Simulation summary

Q: What does r²SCAN+rVV10 give for In4 K1 Pb2 Rb3 Sn2 (I4mm, no. 107)?
A: The energy relative to the composition-weighted average of Rb2In2PbSn and K2In2PbSn in their P4mm forms is 1.241 meV per atom.

Q: What does MS-PBEl give for RbKIn2PbSn (Imm2)?
A: The energy relative to the composition-weighted average of Rb2In2PbSn and K2In2PbSn in their P4mm forms is 1.267 meV per atom.